First-principles data

compound & space group & case & functional & remark & result & observed \\
\hline
tetragonal Zr2TiZn & P4_2/mmc & in the Zr2TiAu lattice & DFT (LDA) & - & density of states within about 0.2 eV of the Fermi level 1.054 states/eV per atom & - \\
Au2ZnGeTe4 & I-4 & - & SCAN+rVV10 & - & formation energy -0.1 eV/atom & - \\
Au3In & Pmmn & -1% uniaxial strain along [001] & DFT (r2SCAN) & doubtful: the k-mesh, or the interpolation on it, may be too coarse & energy relative to the unstrained cell 0.601 meV/atom; uniaxial stress, positive in tension -0.764 GPa & - \\
orthorhombic RuAsP & Pmn2_1 & - & hybrid DFT (HSE06) & - & theoretical smallest direct gap 1.687 eV & - \\
tetragonal CaCu2Sn & P4/mmm & - & DFT-PBEsol & - & formation energy -0.1 eV/atom & - \\
Ba2ZnGe & Fm-3m & - & MS2 & - & density of states within about 0.2 eV of the Fermi level 0.127 states/eV per atom & - \\
tetragonal CaSc2In3 & P4/mmm & - & DFT (r2SCAN) & - & volume 24 Å³/atom & - \\
tetragonal ordered GaP0.2As0.8 & I-4 & - & PET-OMAD-S (machine-learned potential) & - & elastic constant C44 50.70 GPa; Poisson's ratio (Hill average) 0.258; Vickers hardness (empirical estimate) 5.781 GPa; longitudinal speed of sound in a polycrystal 4.800 km/s; transverse speed of sound in a polycrystal 2.742 km/s; elastic Debye temperature 323.0 K & - \\
ferroelectric lithium metaniobate & - & - & DFT-PBEsol & - & lowest optical phonon at the zone centre (negative if imaginary) 147.9 cm⁻¹ & - \\
LiYPdSi & F-43m & - & hybrid DFT (HSE06) & - & theoretical smallest direct gap 1.177 eV & - \\
2H-ScCuO2 & - & -1% [0001] uniaxial strain & DD-r2SCANH & - & theoretical band gap 4.1 eV & unstrained ScCuO2 (phase not stated): optical gap 3.3 eV \\
cubic ScPdCuSn & F-43m & - & BLYP & - & bulk modulus 93 GPa & - \\
BaTiTa2O8 & P-3m1 & - & hybrid DFT (HSE06) & - & volume 17 Å³/atom & - \\
TaNiSi & F-43m & +2% biaxial strain in the (001) plane & hybrid DFT (HSE06) & - & volume 15 Å³/atom & - \\
orthorhombic Cs2Pd2PtSe4 & Fmmm & - & DFT-PBEsol & - & shear modulus (Hill average) 8.81 GPa; Young's modulus (Hill average) 22.98 GPa; highest zone-centre vibration of the computed cell 249.5 cm⁻¹; energy of mixing from Cs2Pt3Se4 and Cs2Pd3Se4 in the Fmmm structure -2.686 meV/atom; Poisson's ratio (Hill average) 0.305; longitudinal speed of sound in a polycrystal 2.208 km/s & - \\
Ba2HfZrO6 & Fm-3m & -2% biaxial strain in the (001) plane & DFT-PBEsol & - & lowest optical phonon at the zone centre (negative if imaginary) -109.5 cm⁻¹ & - \\
trigonal Mn2CoPt9 & P-3m1 & - & DFT-PBEsol & not the ground state & formation energy -0.2 eV/atom & - \\
rhombohedral LaClBrI & R3m & - & HSE06+D3 & - & theoretical smallest direct gap 3.962 eV & - \\
Zr7In & Fm-3m & - & DFT (r2SCAN) & - & lattice constant a 9.027 Å; density 6.802 g/cm³; mean distance to the nearest neighbour 3.192 Å & - \\
BaCaAu2AsP & C2/m & - & PET-OMAD-S (machine-learned potential) & - & volume 23 Å³/atom & - \\
monoclinic ordered InAs0.75P0.25 & Cm & - & DFT (LDA) & - & formation energy -0.2 eV/atom & - \\
Ru2PtNi & Pmm2 & - & DFT-PBEsol & - & Poisson's ratio (Hill average) 0.271; longitudinal speed of sound in a polycrystal 5.979 km/s; transverse speed of sound in a polycrystal 3.352 km/s; elastic Debye temperature 471.3 K & - \\
hexagonal LaRh2Zn3 & P6/mmm & +2% [1-100] uniaxial strain & DFT (r2SCAN) & - & lowest optical phonon at the zone centre (negative if imaginary) 84.47 cm⁻¹ & - \\
orthorhombic ZrPtZnIn & Imm2 & - & DFT (r2SCAN) & - & volume 18 Å³/atom & - \\
rhombohedral NaPt2Se3 & R-3m & - & r2SCAN+D3(BJ) & - & formation energy -0.6 eV/atom & - \\
tetragonal Ta2ZrVN4 & P4mm & - & MACE-MPA-0 (machine-learned potential) & not the ground state; without LO-TO splitting & highest zone-center phonon 537 cm-1 & - \\
hexagonal TiZnGe & P-6m2 & - & DFT (r2SCAN) & - & density 6.784 g/cm³; mean distance to the nearest neighbour 2.559 Å; lattice constant a 4.186 Å; lattice constant c 2.998 Å; mean distance from the Ge site to its 3 nearest neighbours 2.417 Å & - \\
monoclinic ordered Sn0.875Ge0.125AsSe & P2 & at 1 GPa & r2SCAN+D3(BJ) & - & volume 28 Å³/atom & - \\
trigonal Ti6O & P-31m & -1% [11-20] uniaxial strain & DFT (r2SCAN) & - & density of states within about 0.2 eV of the Fermi level 0.691 states/eV per atom; energy relative to the unstrained cell 0.796 meV/atom; uniaxial stress, positive in tension -1.592 GPa & - \\
tetragonal Hf3TaPd2 & P4mm & in the Hf3ZrPd2 lattice & hybrid DFT (HSE06) & - & density of states within about 0.2 eV of the Fermi level 0.536 states/eV per atom & - \\
monoclinic Ba4PN & P2/m & - & HSE03+SOC & - & theoretical band gap 0.0 eV & - \\
trigonal Hf2Zr2CN3 & P-3m1 & - & hybrid DFT (HSE06) & - & volume 12 Å³/atom & - \\